Calculated properties

Ti4Ga5Al [P4/m]
functional: r2SCAN meta-GGA
remark: metallic, and in good metals electrons carry most of the heat
Pugh's ratio B/G: 1.45
v<sub>l</sub>: 6.15 km/s
sound velocity v<sub>T</sub> (shear mode): 3.68 km/s
average acoustic velocity: 4.07 km/s
Debye characteristic temperature: 485 K
lower limit of lattice thermal conductivity: 1.2 W/mK

AuZn<sub>8</sub>Ga<sub>2</sub> [C2/m]
functional: r2SCAN meta-GGA
Ga-site V<sub>zz</sub>: 1.65 ×10²¹ V/m²
gallium electric field gradient (EFG) asymmetry parameter: 0.57
Ga quadrupolar coupling constant C<sub>Q</sub> (absolute value): 6.80 MHz
highest pure quadrupole resonance frequency of gallium: 3.58 MHz

Rb<sub>2</sub>NaU<sub>2</sub>O<sub>7</sub> [Cmcm]
functional: r2SCAN+U
formation energy from the elements: -2.9 eV/atom

Sr2Au4Ge3Sb [P-4m2]
functional: r2SCAN meta-GGA
plasma frequency: 4.34 eV
Fermi-surface rms average of v<sub>F</sub>: 6.64 ×10⁵ m/s
interconnect figure of merit ρλ: 18.5 ×10⁻¹⁶ Ω m²
ħω_p,min: 3.86 eV
largest principal plasma frequency: 4.56 eV
electrical resistivity times electron mean free path (ρ·λ) for transport along the best axis: 16.5 ×10⁻¹⁶ Ω m²

Ti<sub>2</sub>NiPtSn<sub>2</sub> [Pm]
functional: r2SCAN meta-GGA
formation energy from the elements: -0.7 eV/atom

Sc<sub>4</sub>SiC<sub>2</sub>Bi [P-6m2]
functional: r2SCAN meta-GGA
average partial charge on scandium by Bader partitioning: 1.66 e
average partial charge on silicon by Bader partitioning: -1.30 e
average partial charge on carbon by Bader partitioning: -2.22 e
average partial charge on bismuth by Bader partitioning: -0.89 e

Ba<sub>2</sub>ZnSn<sub>3</sub> [Fmmm]
functional: r2SCAN meta-GGA
free-carrier plasma energy without interband screening: 2.97 eV
lowest principal unscreened plasma frequency: 1.28 eV
lowest plasmon energy: 10.48 eV
total solar absorptance of an opaque surface: 54 %
fraction of daylight transmitted by a 10-nm-thick film: 28 %
hyperbolic bandwidth: 0.00 eV

BaEuSiS<sub>4</sub> [P2<sub>1</sub>/m]
functional: HSE06 hybrid DFT
calculated VBM–CBM gap: 2.3 eV

Pt<sub>2</sub>SnTe<sub>3</sub> [P-3m1]
functional: r2SCAN+rVV10
absorption cross section per unit volume of a small sphere in water from 400 to 700 nm: 14 μm²/μm³
absorption cross section per unit volume of a small sphere in water from 700 to 1350 nm: 4.9 μm²/μm³

KCuGaF<sub>6</sub> [P2<sub>1</sub>/c]
functional: r2SCAN meta-GGA
effective mass of electrons along the ab-plane normal: 8.6 m_0
effective mass of electrons along the crystallographic b axis: 39 m_0
m<sub>e</sub>*[100]: 47 m_0

zirconyl sulphate [C2/c]
functional: r2SCAN meta-GGA
E<sub>hull</sub>: 15 meV per atom
E<sub>coh</sub> per atom: 5.66 eV/atom
mass density: 3.49 g cm⁻³

C<sub>19</sub>H<sub>20</sub>O<sub>4</sub> [P1]
functional: r2SCAN+rVV10 shifted to the HSE06 gap
refractive index n (λ → ∞): 1.70
ε<sub>inf</sub>: 2.89
real part of the complex refractive index at 589 nm: 1.73
long-wavelength refractive-index anisotropy: 0.238
double refraction for 589 nm light: 0.261
Abbe's number: 35

MnV4O12 [C2]
functional: r2SCAN+U
electron effective mass m*: 4.70 m_0

AgWSbO<sub>6</sub> [P-31c]
functional: r2SCAN meta-GGA
density of states effective mass for electrons: 1.1 m_0
effective density of states in the conduction band at room temperature: 2.7e+19 per cm³
CB1–CB2 separation: 0.00 eV
effective hole mass: 1.9 m_0
DOS effective mass m*<sub>DOS</sub> (holes): 3.9 m_0
N<sub>V</sub> (300 K): 1.9e+20 per cm³

YCrF<sub>6</sub> [C2/m]
functional: r2SCAN+U+rVV10
total magnetic moment per atom: 0.4 Bohr magnetons per atom

caesium nickel bromide [P6<sub>3</sub>/mmc]
functional: r2SCAN+U+rVV10
m<sub>n</sub>* parallel to the (001) plane: 5.8 m_0
electron effective mass along the c axis: 17 m_0